1. tetragonal Hf₂Ni₂Zn [P4/mbm, no. 127]: r²SCAN elastic modulus c11 212 GPa, elastic modulus c12 109 GPa, elastic modulus c13 129 GPa, elastic modulus c33 202 GPa, elastic modulus c44 61.1 GPa, elastic modulus c66 66.4 GPa
2. tetragonal CmSiO₄ [I4₁/amd, no. 141]: r²SCAN ρλ along the worst axis 65.9 ×10⁻¹⁶ Ω m², spin polarization of the current 100 %